isolated Cs atom on defective free-standing ML GaS (one V_S, upper face), at the transition state for passing through by r2SCAN+rVV10 => z − z_mid, with z_mid the mid-plane of the sheet -0.01 Å, Bader charge of Cs 0.68 e, Hirshfeld atomic spin moment, Cs 0.05 μ_B, total magnetisation 1 μ_B, nearest-neighbour Cs–Ga distance 2.83 Å, nearest-neighbour Cs–S distance 3.19 Å
one Nb adatom on free-standing monolayer 1T-PtSe2 with one Pt vacancy, where it lands from above by r2SCAN+rVV10 (remark: this method missed its lab check) => z − z_mid, with z_mid the mid-plane of the sheet 2.41 Å
one Ti atom on defective free-standing monolayer 1H-MoS2 (a single V_S in the upper face) under 4% biaxial tension, where it lands from below by r2SCAN+rVV10 (remark: this method missed its lab check) => z − z_mid, with z_mid the mid-plane of the sheet -2.50 Å
one Sr atom on free-standing monolayer 1T-PtSe2 with one Se vacancy in the upper face, where it lands from above by r2SCAN+rVV10 (remark: this method missed its lab check) => z − z_mid, with z_mid the mid-plane of the sheet 2.08 Å
one In atom on defective free-standing monolayer 1H-MoS2 (a single V_S in the upper face) under 6% biaxial tension, at the transition state for passing through by r2SCAN+rVV10 => z − z_mid, with z_mid the mid-plane of the sheet -1.91 Å, Bader charge of In 0.78 e, Hirshfeld atomic spin moment, In 0.06 μ_B, total magnetisation 1 μ_B, nearest-neighbour In–S distance 2.42 Å, nearest-neighbour In–Mo distance 2.78 Å
one Ar atom on free-standing monolayer 1H-WS2 with a vacancy of one W and three of its S neighbours (cut from the upper face), in its well within the opening by r2SCAN+rVV10 (remark: the defect has reconstructed, with an atom moved to another site) => guest height above the sheet's central plane 3.61 Å, in-plane radial distance r from the defect center 1.77 Å, Bader charge on Ar -0.01 e, closest Ar···W contact distance between guest and sheet 4.23 Å, closest Ar···S contact distance between guest and sheet 3.74 Å, pore dilation, mean in-plane movement of the nearest W atoms away from the guest 0.00 Å
single Zr atom on free-standing monolayer 1H-MoTe2 with one Te of the top layer substituted by O, where it lands from above by r2SCAN+rVV10 (remark: this method missed its lab check) => z − z_mid, with z_mid the mid-plane of the sheet 2.20 Å
single Nb atom on suspended single-layer 1T-SnS2 with one V_S in the top face, at its deepest site by r2SCAN+rVV10 => z − z_mid, with z_mid the mid-plane of the sheet -1.34 Å, Bader charge of Nb 1.51 e, nearest-neighbour Nb–S distance 2.34 Å, nearest-neighbour Nb–Sn distance 2.79 Å
one V atom on free-standing monolayer GaSe with one Se vacancy in the upper face, at the transition state for passing through by r2SCAN+rVV10 => z − z_mid, with z_mid the mid-plane of the sheet -2.04 Å, Bader charge of V 1.07 e, Hirshfeld atomic spin moment, V 1.62 μ_B, total magnetisation 1 μ_B, nearest-neighbour V–Se distance 2.32 Å, nearest-neighbour V–Ga distance 2.40 Å
single Zn atom on free-standing monolayer 1H-MoTe2 with one Te of the top layer substituted by O, at the transition state for passing through by r2SCAN+rVV10 => z − z_mid, with z_mid the mid-plane of the sheet -2.16 Å, Bader charge of Zn 0.32 e, Hirshfeld atomic spin moment, Zn 0.12 μ_B, total magnetisation 2 μ_B, nearest-neighbour Zn–Te distance 2.41 Å, nearest-neighbour Zn–Mo distance 2.82 Å
single Ca atom on free-standing ML 1H-WSe2 with an in-plane Se divacancy, both vacancies in the top face at adjacent sites, where it lands from below by r2SCAN+rVV10 (remark: this method missed its lab check) => z − z_mid, with z_mid the mid-plane of the sheet -3.48 Å
one Cs adatom on free-standing monolayer 1T-PtSe2 with one Pt vacancy, where it lands from below by r2SCAN+rVV10 (remark: this method missed its lab check) => z − z_mid, with z_mid the mid-plane of the sheet -3.09 Å
single fluorine atom on a suspended single-layer 1H-WSe2 membrane with one selenium atom missing from its upper side, where it lands from above by r2SCAN+rVV10 => guest height above the sheet's central plane 1.29 Å, Bader charge on F -0.73 e, magnetic moment on F within the projector augmented-wave sphere 0.04 μ_B, closest F···W contact distance between guest and sheet 2.15 Å, maximum displacement d_max of any atom in the sheet 0.25 Å, total magnetization 1 μ_B